Q: What does SG4 give for the (110) surface plane of AuGa in #62 (9.3 Å film)?
A: The work function φ is 4.26 eV.

Task: estimate the r2SCAN result for Al substituting for Ge in ZrPtGe in P63mc (1 in 12).
Answer: ΔE_sub -0.45 eV

Q: What does r2SCAN-L give for the (10-10) surface plane of Hf6GaSb2 in #189 (19.4 Å film)?
A: The work function φ is 3.83 eV.

Q: What does r2SCAN give for the (0001) surface plane of Ba3IrC3N3 in #176 (11.4 Å film)?
A: The specific surface energy is 0.60 J/m².